Calculated properties

Q: What does r²SCAN give for Cu2ZnSnSe2S2 in P-421m (2 + 2 superlattice)?
A: The D_calc is 5.170 g/cm³, the ⟨dNN⟩ is 2.368 angstrom, the cell length a is 5.548 angstrom, the lattice constant c is 11.13 angstrom, the average distance between S and its 4 nearest neighbours is 2.362 angstrom and the average distance between Se and its 4 nearest neighbours is 2.454 angstrom.

Q: What does HSE give for ScAgCuCd in F-43m?
A: The E_f is -0.22 eV atom⁻¹.

Q: What does GGA-PBEsol give for WMoTiC3 in P-6?
A: The cell volume per atom is 10.3 A^3/atom.

Task: estimate the GGA-PBEsol result for Li3NbO4 in I4/mmm (external pressure of 9 GPa).
Answer: frequency of the lowest Γ-point optical mode (negative values denote imaginary frequencies) 68.81 1/cm

Task: estimate the LDA (VWN) result for AuSn in P21/m.
Answer: DOS near EF (about ±0.2 eV) 0.411 states/eV per atom and mean Fermi velocity ⟨vF⟩ 10.10 10⁵ m/s

Task: estimate the r²SCAN result for Ag2VPO6 in C2/m (-1% biaxial strain in the (010) plane) (remark: without LO-TO splitting).
Answer: maximum zone-center phonon frequency (no LO-TO splitting) 1071 1/cm

Q: What does r²SCAN give for TaMo3 in Immm (strained +3% in shear between [010] and [001])?
A: The ⟨dNN⟩ is 2.737 angstrom, the shortest bond length from Ta to its first coordination sphere is 2.757 angstrom and the d_max from Ta to its first coordination shell is 2.787 angstrom.

Task: estimate the r²SCAN result for Al4P2AsSb in I-4.
Answer: hole conductivity effective mass (directional harmonic mean) 0.416 m₀, VRH shear modulus G 44.60 GPa, modulus of elasticity (Hill average) 112.1 GPa, elastic tensor component C11 117.9 GPa and elastic tensor component C12 55.97 GPa

Task: estimate the GGA-PBEsol result for Cd6ZnTe7 in R3m.
Answer: calculated Eg 0.63 eV

Q: What does HSE give for Z-phase TaCrN in P4/nmm ((100) in-plane biaxial strain of +1%, no out-of-plane cell relaxation)?
A: The DOS near EF (about ±0.2 eV) is 0.274 states/eV per atom, the energy relative to the unstrained structure is 5.108 meV/atom and the mean in-plane stress (negative in compression) is 7.253 GPa.

Q: What does BLYP give for Sr4SbCl5 in Immm?
A: The E_f is -2.35 eV atom⁻¹.

Task: estimate the GGA-PBEsol result for CdHgZn2S4 in Cm (ε_[010] = +0.75%, uniaxial).
Answer: energy relative to the unstrained structure 0.246 meV/atom and applied uniaxial stress (σ > 0 for tension) 0.479 GPa